r2SCAN gives an O atom (bonded to 2 In and 1 Ga at 1.84 to 2.14 Å) in amorphous In-Ga oxide (In:Ga = 2:1) (defect-free, quenched sample 7) (remark: such values missed their lab check; a learned potential made the glass) a nuclear quadrupole coupling constant C_Q of ¹⁷O of 5.59 MHz and a quadrupole asymmetry parameter η of 0.45.

HSE06 on r2SCAN+rVV10 geometries predicts that a free-standing (11-20) film of 8 cation layers cut from hexagonal (P-3m1) La2O3 (indices for (a, b, c) = (3.9, 3.9, 6.1) Å, 2 HF(ads) per 41 Å² on each side) (remark: this method missed its lab check; sensitive to the arrangement of H; the k-mesh can miss a band edge) has a bulk-referenced ionization potential (average of the two surfaces) of 5.78 eV.

r2SCAN gives a Ga atom (bonded to 5 O; 3.90 Å from the defect) at an O vacancy with one H 2.2 Å away (charge -1; as H on metal; the missing O was bonded to 3 Ga; the metals nearest to the vacant site are Ga at 1.5 Å, Ga at 1.6 Å, Ga at 2.2 Å, In at 3.2 Å and Ga at 3.4 Å) in a-In-Ga-O (cation ratio In:Ga = 1:5) (remark: such values missed their lab check; a learned potential made the glass; metals trap two of the electrons, and in HSE06 such forms are almost never as stable as charge +1) a nuclear quadrupole coupling constant C_Q of ⁷¹Ga of -16.5 MHz and a quadrupole asymmetry parameter η of 0.85.

PBEsol predicts that Ca-Nb co-doped wurtzite GaN with 33.3% Ca and 16.7% Nb on the cation sites (zero stress, one Ga24Ca16Nb8N48 SQS supercell, coherent switching path through the planar layered-hexagonal structure) (remark: not checked against measurements) has an energy barrier to polarisation reversal, ΔEb of 96.3 meV per formula unit, an energy difference between the reversed and initial states at fixed dopant positions of -13.6 meV per formula unit and a spontaneous polarisation along c, taken as half the switched charge of 108.1 μC/cm².